Computed values

At the r²SCAN level, InTi₃B [Pm3̄m] shows a B 2p electron count per atom (filled states) of 2.7 and an occupied B 2p band center relative to the Fermi level of -2.53 eV.

At the r²SCAN+rVV10 level, C₁₁H₁₄N₄O₂ [P1] shows a C 2p electron count per atom (filled states) of 2.7, a carbon 2p band centre (filled states only, valence band top at zero) of -4.50 eV, a H 1s electron count per atom (filled states) of 0.6, a hydrogen 1s band centre (filled states only, valence band top at zero) of -5.30 eV, an O 2p electron count per atom (filled states) of 4.5 and an oxygen 2p band centre (filled states only, valence band top at zero) of -3.69 eV.

At the r²SCAN level, ordered Zr₀.₅Ti₀.₅Ni [P2₁/m] shows a Zr 4d electron count per atom (filled states) of 3.2, an occupied Zr 4d band center relative to the Fermi level of -2.24 eV, a Ti 3d electron count per atom (filled states) of 2.9, an occupied Ti 3d band center relative to the Fermi level of -2.05 eV, a Ni 3d electron count per atom (filled states) of 8.8 and an occupied Ni 3d band center relative to the Fermi level of -2.47 eV.

According to r²SCAN, LaNi2Au3 [P6/mmm] has an Au 5d electron count per atom (filled states) of 9.6 and an occupied Au 5d band center relative to the Fermi level of -5.14 eV.

At the r²SCAN+rVV10 level, C₁₂H₁₂CdN₁₀O₂ [P2₁/c] shows a N 2p electron count per atom (filled states) of 3.4, a nitrogen 2p band centre (filled states only, valence band top at zero) of -3.57 eV, a H 1s electron count per atom (filled states) of 0.6 and a hydrogen 1s band centre (filled states only, valence band top at zero) of -5.67 eV.

At the r²SCAN+rVV10 level, La₃Ba₅Te₈ [R3̄m] shows a Ba 5p electron count per atom (filled states) of 6.0, an occupied Ba 5p band center relative to the Fermi level of -14.59 eV, a La 5d electron count per atom (filled states) of 2.1, a La 4f electron count per atom (filled states) of 0.2, an occupied La 4f band center relative to the Fermi level of -2.56 eV and a Te 5s electron count per atom (filled states) of 1.8.

At the r²SCAN level, Mo₇Hf₂Dy₂O₂₈ [C2/c] shows an O 2p electron count per atom (filled states) of 4.7 and an oxygen 2p band centre (filled states only, valence band top at zero) of -2.28 eV.

At the r²SCAN level, K(H2SO4)(HSO4) [P21/c] shows an O 2p electron count per atom (filled states) of 4.9 and an oxygen 2p band centre (filled states only, valence band top at zero) of -2.96 eV.